{"compound": "tetragonal Tl5Te2Br", "space_group": "I4/mcm", "system": "neutral Tl vacancy (6-fold site), 32-atom cell", "method": "SCAN+rVV10", "calculated widest gap near the Fermi level [eV]": 0.584, "calculated gap between filled and empty levels [eV]": 0.000}